DFT results

PtBaAs2 (Cmcm) / phonons alone in PBEsol, at 300 K / mean free path of electrons at 300 K 6.9 nm
Ca7Ba2B18S36 (P-3) / hybrid DFT (HSE06) / volume 22 Å³ per atom
HgTlCs2Br2Cl4 (I4/mmm) / r2SCAN+rVV10 / volume 32 Å³ per atom
InYCs2Br6 (P2_1/c) / r2SCAN+rVV10 / magnetic moment 0.0 μB per atom
KOCN (Ima2), gap: HSE06, wavelength: 589, thickness: 500 / DFT (r2SCAN) / calculated Kane energy of the transition across the least direct gap 0.04 eV
RhAsO4 (Cmcm) / DFT (r2SCAN) / volume 11 Å³ per atom
LuCaSe2 (I4_1/amd) / DFT (r2SCAN) / volume 24 Å³ per atom
AgLi4H3 (R-3m) / optB86b-vdW / density 2.83 g/cm³ / states at Fermi level 0.10 per eV per atom
Ta2Hf2Ca3O12 (Pn-3) / DFT (r2SCAN) / calculated least direct gap 4.06 eV
AuBa (Fm-3m) / anisotropic Eliashberg theory in PBEsol / superconducting temperature by anisotropic Eliashberg theory 0.0 K
Cu2KS2 (I4/mmm) / DFT (PBEsol) / logarithmic mean energy of the phonons that couple 13.8 meV / product of λ and the phonons' mean square energy 102 meV²
ZnIrTa (Cmcm) / DFT (PBEsol) / density 15.71 g/cm³ / states at Fermi level 0.45 per eV per atom